Computed values

At the r²SCAN+rVV10 level, La6SnSb2Te3 (C2/m) shows a formation energy of -1.63 eV per atom.

At the DFT-r2SCAN level, Sr2CuAuAs2 (P-6m2, no. 187) shows a formation energy of -0.98 eV per atom.

According to DFT-r2SCAN, BaSrCu2S2F2 (P4mm, no. 99) has a formation energy of -2.29 eV per atom.

At the DFT-r2SCAN level, CaCo2C2 (I4/mmm, no. 139) shows a formation energy of -0.04 eV per atom.

According to r²SCAN+rVV10, Cs4ZnBi2 (C222_1, no. 20) has a formation energy of -0.52 eV per atom.

At the DFT-r2SCAN level, BaIr2In2 (I4/mmm, no. 139) shows a formation energy of -0.39 eV per atom.

At the DFT-r2SCAN level, CsBa2(N3)5 (Pnma, no. 62) shows a formation energy of -0.23 eV per atom.

According to DFT-r2SCAN, TbPdGe2 (Immm, no. 71) has a formation energy of -0.81 eV per atom.

According to DFT-r2SCAN, Cr4Rh3Ir2 (C2/m, no. 12) has a formation energy of -0.17 eV per atom.

According to DFT-r2SCAN, Ta6CrPt (I4/mmm, no. 139) has a formation energy of -0.14 eV per atom.

According to r²SCAN+rVV10, NaCd2InTe4 (I-42m, no. 121) has a formation energy of -0.60 eV per atom.

According to DFT-r2SCAN, Na6H5Cl (C2/m, no. 12) has a formation energy of -0.56 eV per atom.